First-principles data

Crystal & Space group & Case & Theory & Remark & Result & observed \\
\hline
Ta5Rh4Pt & P4/mmm & - & r²SCAN & - & V/N 15.7 Å³ per atom & - \\
Ti2V2GaS8 & Imm2 & - & HISS & doubtful & theoretical E$_{gap}$ 0.86 eV & - \\
U2Ni2Sn & P4/mbm & (100) surface, 6.7 Å film & MACE-MPA-0 (machine-learned potential) & - & E$_{surf}$ 1.58 J m-2 & - \\
Zr$_{2}$Nb & P4/nmm, tetragonal & - & ADP (force field) & - & V/N 21.3 Å³ per atom & - \\
TlGaSe$_{2}$ & I4/mcm, tetragonal & (100) surface plane, film thickness 11.9 Å & DFT-LDA & - & theoretical E$_{gap}$ 0.61 eV & bulk TlGaSe2 (monoclinic, C2/c): band gap 1.95 eV (indirect) \\
double perovskite In$_{2}$MnNiO$_{6}$ & - & (010) surface plane, film thickness 8.0 Å & SevenNet-0 (machine-learned potential) & - & E$_{surf}$ 1.08 J m-2 & - \\
MgCdZn2O4 & P-42m & neutral Cd vacancy, 32-atom cell & r²SCAN & - & total spin magnetic moment of the cell 2 μB; largest atomic spin magnetic moment 0.332 μB & - \\
PbMn$_{2}$I$_{6}$ & C2/m, monoclinic & two-dimensional crystal, 2-layer & r2SCAN+rVV10 & - & E$_{vac}$ − E$_{CBM}$ 3.74 eV & - \\